the third transition state in the aqueous cleavage of the Si-N bond of SiF3-NHSiH3 (a cluster model of silicon nitride) by H3PO4, 4 further explicit waters, etchant at 1 mol/L, associative path; at this point: Si-O forms; B3LYP-D4/C-PCM; length of the Si–N bond to the leaving group 1.923 Å; imaginary-mode frequency νi (magnitude) 80 cm-1; r(Si–O, forming) 2.866 Å; angle between the forming bond and the leaving-group bond 88 degrees
intermediate IM1 of aqueous-phase Si–N cleavage by H3PO4 in the Si3N4 model cluster SiF3-N(SiH3)2, no further explicit waters, etchant at 1 mol/L, associative path; at this point: adduct; B3LYP-D4/C-PCM; length of the Si–N bond to the leaving group 1.720 Å; interatomic distance between Si and O in the new bond 1.879 Å; bond angle between the newly attached and departing groups 90 degrees
the fourth transition state in the aqueous cleavage of the Si-N bond of SiF3-NHSiH3 (a cluster model of silicon nitride) by H3PO4, 1 further explicit water, etchant at 1 mol/L, associative path; at this point: Si-N breaks and 2 H transfers; B3LYP-D4/C-PCM; length of the Si–N bond to the leaving group 3.240 Å; imaginary-mode frequency νi (magnitude) 53 cm-1
intermediate (INT) along the aqueous-phase pathway for Si–N bond breaking by the H2F3⁻ anion in the Si(CH2SiH3)(OH)2-NHSiH3 cluster model of SiCN, 3 further explicit waters, etchant at 1 mol/L, associative path; at this point: adduct; B3LYP-D4/C-PCM; length of the Si–N bond to the leaving group 2.104 Å; interatomic distance between Si and F in the new bond 1.702 Å; bond angle between the newly attached and departing groups 176 degrees
TS-4 in the aqueous HF2⁻ etching of silicon nitride, modelled as Si-N bond cleavage in the SiF3-NHSiH3 cluster, 4 further explicit waters, etchant at 1 mol/L, associative path; at this point: Si-N breaks and H transfer; B3LYP-D4/C-PCM; length of the Si–N bond to the leaving group 3.200 Å; imaginary-mode frequency νi (magnitude) 70 cm-1
fifth transition state in the aqueous cleavage of the Si-N bond of Si(NH2)2(OH)-N(SiH3)2 (a cluster model of silicon nitride) by two HF, 3 further explicit waters, etchant at 1 mol/L, its parts already together, associative path; at this point: H transfer; B3LYP-D4/C-PCM; length of the Si–N bond to the leaving group 2.033 Å; imaginary-mode frequency νi (magnitude) 957 cm-1
TS-1 of the aqueous acid-hydrolysis cleavage of the Si–N bond of Si(NH2)2(OH)–NHSiH3 (cluster representing Si3N4) with H3O⁺, 2 further explicit waters, etchant at 1 mol/L, associative path; at this point: Si-O forms; B3LYP-D4/C-PCM; length of the Si–N bond to the leaving group 1.701 Å; imaginary-mode frequency νi (magnitude) 77 cm-1; r(Si–O, forming) 2.462 Å; angle between the forming bond and the leaving-group bond 86 degrees
first transition state in the aqueous cleavage of the Si-N bond of SiH(OH)2-NHSiH3 (a cluster model of silicon nitride) by HO2⁻ (keeping its O-O bond), 3 further explicit waters, etchant at 1 mol/L, associative path; at this point: Si-O forms; B3LYP-D4/C-PCM; length of the Si–N bond to the leaving group 1.719 Å; imaginary-mode frequency νi (magnitude) 45 cm-1; r(Si–O, forming) 2.469 Å; angle between the forming bond and the leaving-group bond 79 degrees
sixth transition state in the aqueous cleavage of the Si-N bond of Si(NH2)F2-N(SiH3)2 (a cluster model of silicon nitride) by HO2⁻ (keeping its O-O bond), 3 further explicit waters, etchant at 1 mol/L, associative path; at this point: Si-N breaks; B3LYP-D4/C-PCM; length of the Si–N bond to the leaving group 2.343 Å; imaginary-mode frequency νi (magnitude) 90 cm-1
first transition state in the aqueous cleavage of the Si-N bond of Si(OSi(OH)3)(OH)2-NHSiH3 (a cluster model of nitride with silica on it) by water (helped by NH3), 3 further explicit waters, etchant at 1 mol/L, associative path; at this point: Si-O forms and H transfer; B3LYP-D4/C-PCM; length of the Si–N bond to the leaving group 1.720 Å; imaginary-mode frequency νi (magnitude) 634 cm-1; r(Si–O, forming) 2.130 Å; angle between the forming bond and the leaving-group bond 85 degrees
third intermediate in the aqueous cleavage of the Si-N bond of Si(NH2)F2-N(SiH3)2 (a cluster model of silicon nitride) by HF2⁻ with NH4⁺, 3 further explicit waters, etchant at 1 mol/L, its parts already together, associative path; at this point: adduct; B3LYP-D4/C-PCM; length of the Si–N bond to the leaving group 1.818 Å
the third transition state in the aqueous cleavage of the Si-N bond of Si(NHSiH3)(NH2)2-NH2 (a cluster model of silicon nitride) by HF with H3PO4, 3 further explicit waters, etchant at 1 mol/L, its parts already together, associative path; at this point: H transfer; B3LYP-D4/C-PCM; length of the Si–N bond to the leaving group 1.978 Å; imaginary-mode frequency νi (magnitude) 471 cm-1
third transition state for NH3-assisted hydrolysis of the Si–N bond in the silicon nitride cluster model Si(NH2)F2-NHSiH3 in aqueous solution, 3 further explicit waters, etchant at 1 mol/L, associative path; at this point: Si-O forms; B3LYP-D4/C-PCM; length of the Si–N bond to the leaving group 1.726 Å; imaginary-mode frequency νi (magnitude) 38 cm-1; r(Si–O, forming) 2.880 Å; angle between the forming bond and the leaving-group bond 172 degrees
first intermediate in the aqueous cleavage of the Si-N bond of Si(CH2SiH3)(OH)2-NHSiH3 (a cluster model of SiCN) by HO2⁻ (keeping its O-O bond), 3 further explicit waters, etchant at 1 mol/L, associative path; at this point: adduct; B3LYP-D4/C-PCM; length of the Si–N bond to the leaving group 1.747 Å
transition state of the gas-phase ligand exchange Rh(Me-amd)(CO)2 + SiH3N(CH3)2 → Rh(N(CH3)2)(CO)2 + SiH3N(C(CH3)(NCH3))(CH3), singlet path, step 1 of 2; Me-amd: N,N'-dimethylacetamidinate; ωB97X-D3(BJ); distance between the Si and N atoms that become bonded in the reaction 2.71 Å; Mayer bond order (MBO) of the Si–N bond created during the reaction 0.10
the first transition state in the aqueous cleavage of the Si-N bond of Si(OPO(OH)2)(OH)2-NHSiH3 (a cluster model of nitride in phosphoric acid) by HF with H3PO4, 3 further explicit waters, etchant at 1 mol/L, its parts already together, associative path; at this point: Si-O forms; B3LYP-D4/C-PCM; length of the Si–N bond to the leaving group 1.844 Å; imaginary-mode frequency νi (magnitude) 83 cm-1; r(Si–O, forming) 2.525 Å; angle between the forming bond and the leaving-group bond 174 degrees
the second intermediate in the aqueous cleavage of the Si-N bond of Si(NH2)2F-N(SiH3)2 (a cluster model of silicon nitride) by HO2⁻ (keeping its O-O bond), 3 further explicit waters, etchant at 1 mol/L, associative path; at this point: adduct; B3LYP-D4/C-PCM; length of the Si–N bond to the leaving group 1.759 Å; interatomic distance between Si and O in the new bond 1.688 Å; bond angle between the newly attached and departing groups 115 degrees
third TS in the aqueous-phase acid hydrolysis of the Si-N bond of Si(NHSiH3)2(NH2)-NHSiH3 (a cluster model of silicon nitride) with H3O⁺, 3 further explicit waters, etchant at 1 mol/L, associative path; at this point: 2 H transfers; B3LYP-D4/C-PCM; length of the Si–N bond to the leaving group 1.740 Å; imaginary-mode frequency νi (magnitude) 500 cm-1
the second intermediate in the aqueous cleavage of the Si-N bond of SiF3-NHSi(OH)3 (a cluster model of silicon nitride) by H3PO4, 3 further explicit waters, etchant at 1 mol/L, associative path; at this point: adduct; B3LYP-D4/C-PCM; length of the Si–N bond to the leaving group 1.963 Å; interatomic distance between Si and O in the new bond 1.653 Å; bond angle between the newly attached and departing groups 86 degrees
first transition state in the aqueous cleavage of the Si-N bond of Si(OH)3-N(SiH3)2 (a cluster model of silicon nitride) by H2O2 (keeping its O-O bond), 3 further explicit waters, etchant at 1 mol/L, associative path; at this point: Si-O forms and H transfer; B3LYP-D4/C-PCM; length of the Si–N bond to the leaving group 1.753 Å; imaginary-mode frequency νi (magnitude) 399 cm-1; r(Si–O, forming) 1.980 Å; angle between the forming bond and the leaving-group bond 83 degrees
first transition state in the aqueous cleavage of the Si-N bond of Si(OPO(OH)2)(OH)2-NHSiH3 (a cluster model of nitride in phosphoric acid) by two HF, 3 further explicit waters, etchant at 1 mol/L, its parts already together, associative path; at this point: Si-F forms; B3LYP-D4/C-PCM; length of the Si–N bond to the leaving group 1.703 Å; imaginary-mode frequency νi (magnitude) 140 cm-1; r(Si–F, forming) 2.118 Å; angle between the forming bond and the leaving-group bond 84 degrees
first transition state in the aqueous cleavage of the Si-N bond of Si(OPO(OH)2)(OH)2-NHSiH3 (a cluster model of nitride in phosphoric acid) by H3PO4 with H3O⁺, 3 further explicit waters, etchant at 1 mol/L, its parts already together, associative path; at this point: Si-O forms and H transfer; B3LYP-D4/C-PCM; length of the Si–N bond to the leaving group 1.852 Å; imaginary-mode frequency νi (magnitude) 63 cm-1; r(Si–O, forming) 2.509 Å; angle between the forming bond and the leaving-group bond 173 degrees
third transition state in the aqueous cleavage of the Si-N bond of Si(NH2)(OH)2-NH2 (a cluster model of silicon nitride) by HF with H3PO4, 3 further explicit waters, etchant at 1 mol/L, its parts already together, associative path; at this point: Si-O breaks; B3LYP-D4/C-PCM; length of the Si–N bond to the leaving group 1.929 Å; imaginary-mode frequency νi (magnitude) 108 cm-1
SiF3-NHBH2 + H2O + H3PO4 in water, first intermediate of Si-N bond hydrolysis (cluster model of SiBN), 3 further explicit waters, etchant at 1 mol/L, associative path; at this point: adduct; B3LYP-D4/C-PCM; length of the Si–N bond to the leaving group 1.738 Å; interatomic distance between Si and O in the new bond 1.742 Å; bond angle between the newly attached and departing groups 122 degrees